{"formula": "Si", "sg": "Fd-3m", "case": "ordered Pb-for-Si substitution (1 per 16 Si sites), Si15Pb (F-43m), uncharged cell, pure shear stress on (111) along [11-2], other stresses zero", "xc": "DFT (r2SCAN)", "Si-Pb bond length (most elongated bond of this type) under a shear strain of 38.5% [Å]": 2.709}
{"formula": "gas-phase reaction LuBr3 → LuBr2 + Br", "xc": "a collision-limit estimate on ωB97M(2)//PBE0-D3(BJ)", "remark": "not checked against measurements", "log10 of the upper-bound first-order rate constant (s⁻¹) in the high-pressure limit at 200 °C": -30.6, "log10 of the upper-bound first-order rate constant (s⁻¹) in the high-pressure limit at 300 °C": -22.3, "log10 of the upper-bound first-order rate constant (s⁻¹) in the high-pressure limit at 400 °C": -16.4}
{"formula": "a-Si3N4 with 4.3 NH2/nm² and 4.3 NH/nm²", "case": "bis(ethylcyclopentadienyl)ruthenium adsorbed on a full inhibitor layer of 2,2,6,6-tetramethyl-3,5-heptanedione (enol) (bound by Hthd + NH2* → C11H19O2* + NH3; 1.7 per nm²), less one molecule per cell,, 10 Pa gas pressure, 1.16 nm² cell", "xc": "transition-state theory on rev-vdW-DF2//r²SCAN+rVV10", "remark": "not checked against measurements; crowded by its periodic images; one patch of a glass that a learned potential made; the reference layer relaxed to a lower form; the slab has a lower form; with estimated vibrations", "log10 of the fractional coverage of physisorbed or chemisorbed intact molecules in equilibrium with the gas at 250 °C, not counting reactions": -6.4}
{"formula": "superlattice of alternating (110) layers of rock-salt MgO and BeO", "case": "1 and 1 cation planes in turn, stress-free, space group P21, pseudocubic axes a ≤ b, single domain at 0 K and fixed strain", "xc": "r²SCAN+rVV10 with PBEsol's Born charges and ε∞", "remark": "not checked against measurements; the rock-salt cell is probably only metastable; r2SCAN+rVV10 misses the rise in permittivity seen in real (Be,Mg)O films", "average static dielectric constant": 7.62, "ε⊥(ω = 0) normal to the layers": 7.67, "εs along a": 8.19, "static εr along b": 7.17, "zero-frequency relative permittivity for E ∥ c": 7.51}
{"formula": "gaseous AsS⁺", "case": "singlet, cation of: arsenic monosulfide", "xc": "ωB97X-D3(BJ)", "zero-point vibrational energy [eV]": 0.045, "ω_harm [cm⁻¹]": 729}
{"formula": "gaseous AlS⁺", "case": "triplet, cation of: aluminium monosulfide", "xc": "ωB97X-D3(BJ)", "zero-point vibrational energy [eV]": 0.030, "ω_harm [cm⁻¹]": 487}
{"formula": "InGaZnO4 in the amorphous state", "case": "O atom (bonded to 2 In and 1 Zn; 2.93 Å from the defect) at an O vacancy (charge +2; the missing O was bonded to 1 Ga and 3 Zn; nearest metals Zn at 2.1 Å, Zn at 2.6 Å, Zn at 2.7 Å, Ga at 2.9 Å and In at 3.5 Å)", "xc": "HSE06 on r²SCAN geometries", "remark": "such values missed their lab check; a learned potential made the glass", "¹⁷O quadrupolar coupling constant C_Q [MHz]": 6.78}
{"formula": "Al(Me-amd)Cl adsorbed on Al/Ir-terminated IrAl(110)", "case": "Me-amd: N,N'-dimethylacetamidinate", "xc": "rev-vdW-DF2", "Al-N bond length of the adsorbed species [Å]": 2.02, "Al-Cl bond length of the adsorbed species [Å]": 2.15}
{"formula": "Al7BN8", "sg": "Cm", "case": "Sn on B's site, an ordered alloy", "xc": "r²SCAN with HSE06 band edges", "remark": "this method missed its lab check on levels", "ZPL position for hole capture by a center of charge -1 [eV]": 3.68, "relaxation energy for hole capture in charge state -1 [eV]": 1.58, "avg. phonon energy (h⁺ capture at q = -1) [meV]": 47, "lower bound on the Huang–Rhys factor S for hole capture in charge state -1": 34.0, "classical energy barrier for hole capture by multiphonon emission at charge -1 [eV]": 0.69, "full width at half maximum of the emission band at room temperature for hole capture at charge -1 [eV]": 0.76}
{"formula": "bare Cu(111) slab", "case": "surface Cu atom (bonded to 9 Cu, and to Cl and Si of the adsorbate; 0.1 Å above the adsorbate-free surface's top heavy atom) beside reacted SiMe2Cl2 (split into C2H6ClSi (on Cu) and Cl (on Cu)), coverage 1.14 × 10¹⁴ cm⁻²", "xc": "r²SCAN on r²SCAN+rVV10 geometries", "remark": "other products may be lower", "ground-state Bader charge of Cu [e]": 0.10, "Bader charge of Cu with the core hole (hole charge included) [e]": 0.61}
{"formula": "(111)-oriented Ge slab with each top Ge atom singly terminated by Cl", "case": "recoil ejection of Cl from the surface, outward normal impulse on an outermost chlorine atom bound to 1 surface germanium atom, recoil energy 3.943 eV, one trajectory in a 1.25 nm² simulation cell at 0 K", "xc": "r²SCAN molecular dynamics", "potential energy gain after 13.38 fs [eV]": 1.10, "potential energy gain after 25.88 fs [eV]": 2.02, "potential energy gain after 45.57 fs [eV]": 2.81, "potential energy gain after 71.47 fs [eV]": 3.20, "potential energy gain after 102.73 fs [eV]": 3.33}
{"formula": "bare Rh(111) slab", "case": "C atom (bonded to 3 F, and to Rh of the surface) of intact adsorbed CF3, coverage 1.01 × 10¹⁴ cm⁻²", "xc": "RPBE ΔSCF on r²SCAN+rVV10 geometries", "remark": "its lab check passed, but had no case like this", "binding energy of the C 1s photoemission line (zero at the Fermi level, calibrated using one measured line) [eV]": 289.08}
{"formula": "C6* (chain) → CCCC* + C2* on Si-terminated TaSi2(10-12)", "case": "chain-C6: a chain of bare carbon atoms", "xc": "optB88-vdW//rev-vdW-DF2", "remark": "not checked against measurements", "reaction energy with each species adsorbed separately [eV]": 0.06}
{"formula": "Pca21-phase ZrO2 doped with 12.5% Y and 6.25% Ti (cation-site basis) and containing 3.12% compensating O vacancies (O-site basis)", "case": "relaxed lattice parameters and positions (zero stress), one Zr26Y4Ti2O62 SQS, no configurational averaging", "xc": "r²SCAN+rVV10", "remark": "not checked against measurements; the polar phase is strongly distorted", "Hill-averaged bulk modulus [GPa]": 205, "VRH shear modulus [GPa]": 88}
{"formula": "Ru(OH)3(g) dissociating to Ru(OH)2(g) and OH(g)", "xc": "ωB97M-V//ωB97X-D3(BJ)", "remark": "not checked against measurements", "0 K bond dissociation energy [eV]": 3.04}
{"formula": "Pca2₁ HfO2 with 6.25% Al on cation sites, compensated by vacancies on 1.56% of O sites", "case": "(001) epitaxial film, biaxial strain of -3%, alloy modelled by one Hf30Al2O63 SQS, spatially uniform switching by oxygen transit through the metal planes, via Pbcm", "xc": "HSE06 on r²SCAN+rVV10 geometries", "theoretical band gap Eg (at the transition state) [eV]": 5.21}
{"formula": "V_O defect in amorphous In-Ga oxide, In/Ga = 1/1", "case": "simulation cell of 180 atoms, sample ID 5", "xc": "HSE06 (relaxed in HSE06) + transition-state theory with r²SCAN prefactors", "remark": "a learned potential made the glass; not checked against measurements", "activation energy of diffusion for the defect in the +2 charge state, 100–400 °C [eV]": 0.93, "log10 of the frequency factor D0 for diffusion in cm²/s, charge +2, 100–400 °C": -2.0}
{"formula": "sinoite (N2OSi2)", "case": "O vacancy (VO), charge -1, spin 1/2, about C1 symmetry, nucleus: Si with 1 O at 1.63 Å and 3 N at 1.72 to 1.74 Å, 4.85 Å from the atom with the most spin", "xc": "DD-PBE0 on HSE06 geometries", "remark": "the isotropic part lacks core polarization", "Si-29 contact hyperfine constant [MHz]": -47.5, "anisotropic HF interaction constant b for ²⁹Si (defined by A∥ = a + 2b) [MHz]": -1.90}
{"formula": "antipolar orthorhombic (Pbca) ZrO2 with Sr on 6.25% of the cation sites and compensating vacancies on 3.12% of the O sites, with the dopants filling adjacent cation planes in turn, normal to the polar phase's c axis", "case": "variable-cell relaxation to zero stress, Zr30Sr2O62 supercell", "xc": "r²SCAN+rVV10", "effective coordination number of strontium": 6.4, "average bond length of Sr [Å]": 2.458, "effective coordination number of zirconium": 6.6, "average bond length of Zr [Å]": 2.142, "effective coordination number of oxygen": 3.3, "average bond length of O [Å]": 2.145}
{"formula": "N–O bond scission of NO* to N* + O* over the Al termination of θ-CuAl2(001)", "xc": "r²SCAN+rVV10//rev-vdW-DF2", "remark": "not checked against measurements", "reaction energy with each species adsorbed separately [eV]": -3.86}
{"formula": "D022 Al3Hf(112) with a flat, clean surface", "case": "slab supercell with a 116 Å² surface area per side", "xc": "PBEsol + SOC + Boltzmann transport", "remark": "the same calculation in r2SCAN missed its lab check on pure metals", "complement of the specularity parameter, 1 - p (0 for specular scattering)": 0.718, "resistivity size-effect coefficient per surface, Δρ × t, thick-film limit, average over current directions [μΩ cm nm]": 19.20, "(ρ − ρ_bulk)·d per surface of a thick film, current parallel to [11-1] [μΩ cm nm]": 20.62, "(ρ − ρ_bulk)·d per surface of a thick film, current parallel to [1-10] [μΩ cm nm]": 17.81, "degree of diffuse electron scattering 1 - p without relaxation (0 when purely specular)": 0.710, "resistivity increase due to surface scattering times film thickness, per surface, for thick films with specularity set to zero [μΩ cm nm]": 26.73}
{"formula": "amorphous indium gallium zinc oxide with an atomic ratio of In:Ga:Zn = 2:3:1", "case": "O atom (bonded to 2 In and 2 Zn; 3.18 Å from the defect) at interstitial H (charge -1; as H on metal; nearest metals In at 1.8 Å, Ga at 1.8 Å, Zn at 2.8 Å, Ga at 3.0 Å and In at 3.1 Å)", "xc": "DFT (r2SCAN)", "remark": "not checked against measurements; a learned potential made the glass; usually not the lowest form at this charge; without the cell's charged background, about 0.2 eV higher per unit of positive charge; with the core hole its sign may differ", "initial-state O 1s core-level shift (CLS) from the mean O binding energy in the defect-free film [eV]": -0.54, "initial-state ΔBE(O 1s) vs. the same atom without the defect [eV]": -0.04}
{"formula": "the reaction SiFI* → SiF* + I* on Si-terminated CoSi2(111)", "xc": "RPBE//rev-vdW-DF2", "transition-state energy relative to the adsorbed reactant [eV]": 0.51}
{"formula": "surface reaction SiH3CH3_ads → SiH2CH3_ads + H_ads on single-crystal Ru(0001)", "xc": "harmonic transition-state theory on optB88-vdW//rev-vdW-DF2", "remark": "the same calculation in rev-vdW-DF2 missed its lab check on barriers; a bond is so stretched that an adsorbate may be little more than its pieces; it probably has a faster way to split; no saddle was found on the path; a reactant or product has no intact minimum", "base-10 logarithm of the per-site reverse rate constant in s⁻¹ at 300 °C and unit coverages": 5.1}
{"formula": "zinc blende Al0.67Sc0.33N with Zn on 6.25% of the cation sites and compensating vacancies on 2.08% of the N sites", "case": "stress-free, one quasi-random Al29Sc16Zn3N47 cell", "xc": "r²SCAN+rVV10", "remark": "not checked against measurements", "unit-cell parameter a [Å]": 4.541}
{"formula": "SiO2 on the (0001) and (000-1) surfaces of 4H-SiC", "case": "C atom (bonded to 4 Si at 1.78 to 1.87 Å; 2.7 Å from the defect's centre; 1.6 Å into the 4H-SiC from the interface at the Si face (0001) of 4H-SiC) at interstitial H (charge -1; 0.6 Å into the amorphous SiO2 from the interface at the Si face (0001) of 4H-SiC) in a stack", "xc": "r²SCAN ΔSCF on HSE06 geometries", "remark": "atoms' shifts narrowly missed their lab check; one small model of the interface", "C 1s core-level shift relative to the mean binding energy inside defect-free 4H-SiC [eV]": -1.27}
{"formula": "cubic GaP", "case": "substitutional Mo impurity at the Ga site (MoGa), charge state +1, 2 unpaired electrons, free-carrier scattering neglected, defect concentration 1 × 10²⁰ cm⁻³", "xc": "HSE06 (partly with r²SCAN force constants) + T-matrix and Boltzmann transport", "remark": "the same calculation in r2SCAN missed its lab check on dopants that give free carriers; the defect's scattering is probably a little low; leaves out scattering by the defect's spin or reorientation; from a small supercell, whose images affect the defect strongly", "relative decrease in lattice thermal conductivity κL at room temperature [%]": 43, "added lattice thermal resistivity Δ(1/κL) at room temperature [m K/kW]": 6.5}
{"formula": "amorphous indium gallium zinc oxide with an atomic ratio of In:Ga:Zn = 2:1:2", "case": "13 O atoms (those within 4 Å of the defect) at an O vacancy (charge 0; the missing O was bonded to 3 In and 1 Ga; nearest metals Ga at 1.8 Å, In at 2.0 Å, In at 2.4 Å, In at 2.5 Å and Ga at 3.5 Å)", "xc": "DFT (r2SCAN)", "remark": "not checked against measurements; a learned potential made the glass", "mean initial-state chemical shift in O 1s binding energy with respect to the same sites in the defect-free host [eV]": 0.08}
{"formula": "aqueous complexation reaction [Al(H2O)6]³⁺ + CH3O3S⁻ = [Al(CH3O3S)(H2O)5]²⁺ + H2O", "case": "ligand, in any protonation state: methanesulfonate", "xc": "DLPNO-CCSD(T)/CBS//B3LYP-D4 plus ωB97M-V/SMD solvation with no outer waters", "remark": "the same calculation in ωB97M-V/SMD missed its lab check; the method's mean absolute error on like measurements is 9.5 log units", "log10 of the complex formation constant at 25 °C": 4.8}
{"formula": "Zn-site-doped ZnO (P63mc, [Si]/([Si]+[Zn]) = 2.78%, N_Si = 1.2×10²¹ cm⁻³)", "case": "periodically repeated neutral dopants, lattice constants fixed at the undoped r2SCAN values, no SOC", "xc": "HSE06 on r²SCAN geometries", "remark": "this method missed its lab check", "theoretical Δ(EC − EV) of the pristine host with the same density n of jellium-compensated electrons [eV]": -0.243, "shift of the absorption edge to higher energy in the dopant-free host with the same number of extra electrons in jellium [eV]": 1.733, "Drude effective mass of the pure host with as many conduction electrons on a homogeneous positive background [mₑ]": 0.514, "unscreened plasma energy ħω_p of the undoped host at the same electron density in jellium [eV]": 2.51}
{"formula": "a-SiO2 (4.1 OH/nm²)", "case": "reaction O-H* + AlEt3 → O-AlEt2* + C2H6 (AlEt3 = triethylaluminium) at a full inhibitor layer of (dimethylamino)trimethylsilane (bound by SiMe3(NMe2) + H* → SiC3H9* + C2H7N; 2.8 per nm²), in-plane cell area 1.45 nm²", "xc": "optB88-vdW//r²SCAN+rVV10", "remark": "not checked against measurements; one patch of a glass that a learned potential made; the slab has a lower form", "saddle-point energy relative to the isolated reactants [eV]": 0.84, "Ea from the adsorbed state [eV]": 1.71, "inhibitor-induced shift in transition-state energy (inhibited minus uninhibited surface, each at its best site) [eV]": 1.95, "energy change of reaction from isolated reactants to adsorbed products [eV]": -2.26, "ΔEr for non-interacting reactants going to non-interacting products [eV]": -2.04}
{"formula": "monoclinic (P21/c) HfO2", "case": "clamped to the polar phase's (111) plane at -3% biaxial strain, in its own lowest orientation", "xc": "DFT (PBEsol)", "remark": "not checked against measurements; the monoclinic phase is strongly distorted", "direction-averaged clamped-strain static permittivity": 19.7, "εr,⊥ (static, clamped), long axis ~55° and twofold axis ~55° to the film's normal, normal within its acute angle": 19.2, "ε∞ (mean)": 4.94, "ε_min^S (static, smallest principal value)": 15.1, "ε2^S (static, ε1^S ≤ ε2^S ≤ ε3^S, principal values)": 19.2, "largest eigenvalue of the static dielectric tensor at fixed strain": 24.7}